Task: estimate the DFT (PBE) result for wurtzite CdSe (+3% uniaxial strain along [0001], other dimensions held) (remark: without LO-TO splitting).
Answer: highest Γ-point phonon frequency 162 cm-1

Task: estimate the DFT (PBEsol) result for Zn2PH (P-6m2) (at 2 GPa).
Answer: D(E) averaged from about 0.2 eV below to about 0.2 eV above EF 0.076 states/eV per atom